Calculated properties

Compound, Space group, System, Theory, Remark, Result
amorphous form of InGaZnO4, -, "Ga atom (neighbours O at 1.91, 1.93, 2.05, 2.07 and 2.13 Å; H at 1.62 Å; nearest metal In at 2.97 Å; 1.62 Å from the defect) at an O vacancy holding one H (charge -1; as H on metal; the missing O was bonded to 3 In and 1 Ga; nearest metals In at 1.6 Å, In at 1.8 Å, In at 2.2 Å, Zn at 3.5 Å and Ga at 3.6 Å)", r²SCAN ΔSCF, "not checked against measurements; a learned potential made the glass; metals trap two of the electrons, and in HSE06 such forms are almost never as stable as charge +1; without the cell's charged background, about 0.2 eV higher per unit of positive charge", ΔEB(Ga 2p) with respect to the pristine-film Ga average -0.41 eV
β-Ga2O3, -, "C-on-O substitution (CO), charge 0, on the O site with 3 Ga at 1.84 to 1.94 Å, atom: Ga with 5 O at 1.96 to 2.21 Å and 1 C at 1.97 Å, 2.0 Å from the defect", r²SCAN ΔSCF, "such values missed their lab check, which had only other elements", Ga 2p XPS chemical shift vs. the equivalent site in the defect-free crystal -0.48 eV; ΔEB(Ga 2p) relative to the perfect-crystal Ga site average -0.53 eV; initial-state Ga 2p binding-energy shift with respect to the corresponding site in the pristine crystal -0.24 eV; ΔEB(Ga 2p) due to final-state effects (vs. the same site in the pristine host) -0.24 eV
amorphous gallium-zinc oxide (1:2 Ga:Zn), -, "Ga atom (with a share of the trapped electrons; neighbours O at 1.88, 1.89 and 1.96 Å; nearest metal Zn at 2.46 Å; 2.29 Å from the defect) at interstitial H (charge -1; as a hydroxyl; nearest metals Ga at 2.3 Å, Zn at 2.3 Å, Zn at 2.4 Å, Zn at 2.6 Å and Zn at 2.7 Å)", r²SCAN ΔSCF, "not checked against measurements; a learned potential made the glass; metals trap two of the electrons, and in HSE06 such forms are almost never as stable as charge +1; includes a lasting rearrangement of the glass; without the cell's charged background, about 0.2 eV higher per unit of positive charge", ΔEB(Ga 2p) with respect to the pristine-film Ga average -0.62 eV
amorphous oxide with a metal composition of In:Ga:Zn = 2:1:1, -, "Ga atom (with a share of the trapped electrons; neighbours O at 1.82, 1.85 and 1.89 Å; nearest metal In at 2.89 Å; 1.63 Å from the defect) at an O vacancy (charge 0; the missing O was bonded to 2 In and 1 Ga; nearest metals Ga at 1.6 Å, In at 1.7 Å, In at 2.2 Å, Zn at 3.8 Å and In at 3.9 Å)", r²SCAN ΔSCF, not checked against measurements; a learned potential made the glass, ΔEB(Ga 2p) with respect to the pristine-film Ga average -0.02 eV
wurtzite GaN, P6_3mc, "B–vacancy defect pair (BGa–VN), charge +3, atom: Ga with 3 N at 1.86 to 1.87 Å, 2.3 Å from the defect", HSE06 ΔSCF on r²SCAN geometries, "such values missed their lab check, which had only other elements", Ga 2p binding energy shift with respect to the pristine bulk 2.02 eV